Simulation summary

rubidium copper telluride RbCuTe (#12) | r²SCAN+rVV10 shifted to the HSE06 gap | refractive index at long wavelengths 2.36 | electronic permittivity 5.58 | refractive index at 589 nm 2.60 | birefringence at long wavelengths 0.465 | birefringence at 589 nm 0.620 | onset of direct absorption at 1 per μm 1.73 eV
Ca2EuAsCl3 (P4/mmm) | r²SCAN+rVV10 | states at the Fermi level 0.019 per eV per atom
intermetallic Ag6Zn5Ga (#65) | DFT (r2SCAN) | electrons per atom (filled shells, Ag 4d) 9.8 | band centre from the Fermi level (filled shells, Ag 4d) -5.51 eV | electrons per atom (filled shells, Zn 3d) 10 | band centre from the Fermi level (filled shells, Zn 3d) -7.92 eV | electrons per atom (filled shells, Ga 4s) 1.5 | band centre from the Fermi level (filled shells, Ga 4s) -6.81 eV
CuNaK4O2S (#123) | r²SCAN+rVV10 | hole mass (in the ab plane) 3.7 m_e
ThNi2P2 (P4/nmm) | DFT (r2SCAN) | resistivity times mean free path along worst axis 39.6 ×10⁻¹⁶ Ω m²
barium neodymium zinc oxide BaNd2ZnO5 (#140) | DFT (r2SCAN) | quadrupole coupling size (Zn) 18.3 MHz | highest NQR line (Zn) 5.48 MHz
nickel platinum selenide Ni3PtSe8 (#166) | r²SCAN+rVV10 (remark: metallic, and in good metals electrons carry most of the heat) | bulk over shear modulus 2.90 | longitudinal sound speed 3.16 km/s | transverse sound speed 1.53 km/s | mean sound speed 1.72 km/s | Debye temperature 189 K | minimum lattice thermal conductivity 0.47 W/(m K)
PaNdN2Se (#107) | DFT (r2SCAN) | hole mass (in the ab plane) 0.54 m_e
gadolinium nickel boride GdNi4B (#191) | DFT (r2SCAN) | field gradient Vzz (B) -0.52 ×10²¹ V/m² | field gradient's asymmetry (B) 0.00 | quadrupole coupling size (B) 0.510 MHz | highest NQR line (B) 0.255 MHz
C16H12N2O2 (#2) | r²SCAN+rVV10 | hole mass (at 4° from [01−1]) 2.1 m_e | hole mass (at 25° from [1−1−1]) 5.3 m_e | hole mass (at 20° from a) 23 m_e
intermetallic RuAl2 (#139) | DFT (r2SCAN) | quadrupole coupling size (Al) 4.28 MHz | highest NQR line (Al) 1.28 MHz
intermetallic Sc2ZrZn5 (#139) | DFT (r2SCAN) | plasma frequency 2.75 eV | rms Fermi velocity 3.13 ×10⁵ m/s | resistivity times mean free path 23.3 ×10⁻¹⁶ Ω m² | lowest plasma frequency 2.61 eV | highest plasma frequency 2.82 eV | resistivity times mean free path along best axis 22.6 ×10⁻¹⁶ Ω m²
AgICl5 (#2) | r²SCAN+rVV10 | electrons per atom (filled shells, Ag 4d) 9.5 | band centre from the valence band top (filled shells, Ag 4d) -3.53 eV | electrons per atom (filled shells, I 5p) 4.0 | electrons per atom (filled shells, Cl 3p) 5.4 | band centre from the valence band top (filled shells, Cl 3p) -2.43 eV
lithium platinum indium oxide Li3PtIn3O8 (#166) | r²SCAN shifted to the HSE06 gap | refractive index at long wavelengths 2.02 | electronic permittivity 4.09 | refractive index at 589 nm 2.07 | birefringence at long wavelengths 0.131 | birefringence at 589 nm 0.144 | Abbe number 28
intermetallic Sr2Rh4InSn3 (#115) | DFT (r2SCAN) | mean Bader basin volume (Sr) 18.9 Å³ | mean Bader basin volume (Rh) 23.9 Å³ | mean Bader basin volume (In) 20.6 Å³ | mean Bader basin volume (Sn) 22.6 Å³
In5Te (Cmmm) | DFT (r2SCAN) | absorption of a small sphere in water (400 to 700 nm) 10 μm²/μm³ | absorption of a small sphere in water (700 to 1350 nm) 2.4 μm²/μm³